Q: What does r2SCAN+rVV10 give for W3MoSe4Te4 (space group Pmm2)?
A: The average volume per atom is 23.4 Å³ per atom.

Task: estimate the DFT (r2SCAN) result for Ag3Sc2 (space group I4/mmm, #139) (at 10 GPa).
Answer: calculated VBM–CBM gap 0.00 eV

Task: estimate the mBEEF result for Hf2S (space group P63/mmc, #194) (+1.2% biaxial strain in the (10-10) plane).
Answer: energy relative to the unstrained structure 4.294 meV per atom and avg. in-plane stress (+ = tension) 3.076 GPa

Task: estimate the DFT (PBEsol) result for Sc2YAlN4 (space group P4mm).
Answer: lowest optical-branch frequency at the BZ center (negative for an imaginary mode) -176.8 cm^-1

Task: estimate the DFT (r2SCAN) result for FeHgNNi2 (space group P4/mmm, #123).
Answer: DOS near E_F (about ±0.4 eV) 0.541 states/eV per atom, spin polarization ratio near the Fermi energy -34.30 % and maximum atom-resolved spin moment 2.584 Bohr magnetons

Q: What does DFT (r2SCAN) give for Bi5SbWO12 (space group P1) (+1.5% biaxial strain in the (010) plane) (remark: without LO-TO splitting)?
A: The top zone-centre optical mode is 831 cm^-1.

Task: estimate the DFT (LDA) result for Hg3Mg2Se3Te3Zn (space group Cm, #8) (remark: doubtful: it includes the strain energy of another functional's geometry).
Answer: ΔH_f -0.50 eV/atom

Task: estimate the MACE-MPA-0 (machine-learned potential) result for ordered Ta0.5Nb0.5Pd (space group P4/mmm, #123) (remark: without LO-TO splitting).
Answer: top zone-centre optical mode 196 cm^-1